Calculated properties

Crystal, Space group, Method, Position of the reflectivity dip [nm], Reflectivity at the dip [%]
SrAu2Sb2, P21/m, r²SCAN+rVV10, 630, 46
LaAu2Ge, P63/mmc, r2SCAN, 420, 44
AgAuLa₂Zn₄, No. 38, r2SCAN, 660, 58
BaAuGa2, R-3m, r2SCAN, 480, 36
Al₅La₆Mg, No. 65, r2SCAN, 600, 55
Ca₂Ge₄Sr, No. 71, r2SCAN, 720, 23
In₂La₆RhRu, No. 148, r2SCAN, 430, 45
HfPt₂ScSr, No. 119, r2SCAN, 630, 42
Co₃Ga₁₆Y₄, No. 123, r2SCAN, 600, 57
InRh₂Ta, No. 139, r2SCAN, 660, 48
GeSeU, No. 139, r2SCAN, 480, 32
Al₂Ru₃Zr, No. 123, r2SCAN, 720, 36